| formula | system | theory | remark | harmonic vibrational frequency of the O-H stretch [cm⁻¹] | r(O–H) [Å] | Bader charge on H [e] |
|---|---|---|---|---|---|---|
| a-InGaZnO₄:H_i | defect charge +1, OH group bound through O to Zn, Ga and In at 1.91, 2.13 and 2.31 Å, respectively, next-nearest O at 2.01 Å from H | DFT (r2SCAN) | a learned potential made the glass; this method's wavenumbers just missed their lab check | 3467 | 0.979 | 0.58 |